First-principles data

When Zn_{i} in diamond (C) is calculated with DD-RSH-CAM, the shortest Zn–C separation, defect charge +2 is 1.73 Å, the shortest Zn–C separation, defect charge 0 is 1.72 Å, the shortest Zn–C separation, defect charge -1 is 1.75 Å and the shortest Zn–C separation, defect charge -2 is 1.77 Å.